Computed values

tetragonal magnesium selenate (MgSeO4) (I-4) / hybrid DFT (HSE06) / calculated least direct gap: 6.30 eV / calculated band gap with spin-orbit coupling: 6.28 eV
orthorhombic BiBa3O3Cl3 (Pnma) / hybrid DFT (HSE06) / calculated least direct gap: 5.14 eV / calculated band gap with spin-orbit coupling: 4.98 eV / calculated least direct gap with spin-orbit coupling: 5.00 eV
tetragonal Na2LiN3H6 (P42/m) / hybrid DFT (HSE06) / calculated least direct gap: 4.08 eV / calculated band gap with spin-orbit coupling: 3.99 eV
trigonal CoCdSrF6 (P-31c) / hybrid DFT (HSE06) / calculated least direct gap: 4.38 eV
triclinic Ni3Mn2WP6O24 (P1) / hybrid DFT (HSE06) / calculated least direct gap: 0.60 eV / calculated band gap with spin-orbit coupling: 0.57 eV
AgS2 (C2/m) / hybrid DFT (HSE06) / calculated least direct gap: 1.07 eV / calculated band gap with spin-orbit coupling: 0.27 eV
triclinic PuCaLi2Cl8 (P-1) / r2SCAN+rVV10 / calculated least direct gap: 1.20 eV / calculated band gap with spin-orbit coupling: 1.17 eV
cubic magnesium orthogermanate (Mg2GeO4) (Fd-3m) / GW (G0W0@r2SCAN) / calculated least direct gap: 6.56 eV / quasiparticle weight at valence top: 0.80 / quasiparticle weight at conduction bottom: 0.85 / calculated band gap with spin-orbit coupling: 6.56 eV / calculated least direct gap with spin-orbit coupling: 6.56 eV [experiment: Mg2GeO4 (spinel, Fd-3m): optical gap 5.1 eV (film, spectroscopic ellipsometry)]
trigonal YPbRbCl6 (P-31c) / hybrid DFT (HSE06) / calculated least direct gap: 5.74 eV / calculated band gap with spin-orbit coupling: 4.76 eV / calculated least direct gap with spin-orbit coupling: 4.76 eV
Cu2MgSnSe4 (Pmn21) / hybrid DFT (HSE06) / calculated least direct gap: 1.02 eV / calculated band gap with spin-orbit coupling: 0.97 eV / calculated least direct gap with spin-orbit coupling: 0.97 eV
tetragonal ReCa4N5 (I4) / hybrid DFT (HSE06) / calculated least direct gap: 2.57 eV / calculated band gap with spin-orbit coupling: 2.36 eV / calculated least direct gap with spin-orbit coupling: 2.50 eV
tetragonal BaGeAs2 (I-42d) / hybrid DFT (HSE06) / calculated least direct gap: 1.01 eV / calculated band gap with spin-orbit coupling: 0.53 eV
orthorhombic AlNS2Cl4 (Pnma) / r2SCAN+rVV10 / calculated least direct gap: 2.33 eV
rhombohedral LaBa2SbO6 (R-3) / GW (G0W0@r2SCAN) / calculated least direct gap: 6.52 eV / quasiparticle weight at valence top: 0.77 / quasiparticle weight at conduction bottom: 0.83 / calculated band gap with spin-orbit coupling: 6.41 eV / calculated least direct gap with spin-orbit coupling: 6.53 eV
Na2TlTbCl6 (R3) / hybrid DFT (HSE06) (remark: 4f levels left out) / calculated least direct gap: 5.48 eV
BaAsF5 (P-1) / hybrid DFT (HSE06) / calculated least direct gap: 7.10 eV / calculated band gap with spin-orbit coupling: 6.97 eV